Within HSE06 hybrid DFT, the Vac(O)–Vac(O) complex in m-zirconia (charge -1, spin 1/2, on the O site with 4 Zr at a mean 2.21 Å and the O site with 4 Zr at a mean 2.21 Å, about Ci symmetry, nucleus: Zr with 6 O at 2.05 to 2.29 Å, 3.36 Å from the atom with the most spin, mean of 2 alike) (remark: not checked against measurements) is found to have a ⁹¹Zr quadrupole coupling constant C_Q of -31.8 MHz and an EFG asymmetry parameter η of 0.60.
The Vac(Hf)–Vac(O) complex in HZO (HfZrO4) (Pc) (polar orthorhombic phase, Hf and Zr in alternate (001) planes, charge -3, spin 1/2, on the O site with 2 Hf and 1 Zr at a mean 2.11 Å, about C1 symmetry, nucleus: Zr with 6 O at 2.02 to 2.28 Å, with the most spin) was studied in HSE06 hybrid DFT (remark: not checked against measurements), where its ⁹¹Zr quadrupole coupling constant C_Q equals -58.3 MHz and its EFG asymmetry parameter η equals 0.39.